Computed values

Crystal, System, Theory, Remark, Quadrupole coupling C_Q of ¹⁷O [MHz]
amorphous InGaZnO4 cooled from the melt at 270 K/ps, "O atom (bonded to 1 In, 1 Ga and 2 Zn; 3.94 Å from the defect) at interstitial H (charge -1; as a hydroxyl; nearest metals Zn at 2.6 Å, In at 2.7 Å, In at 2.7 Å, In at 2.7 Å and In at 2.9 Å)", LAK on r²SCAN geometries, "such values missed their lab check; a learned potential made the glass; it may ionize in a larger cell; metals trap two of the electrons, and in HSE06 such forms are almost never as stable as charge +1", -2.57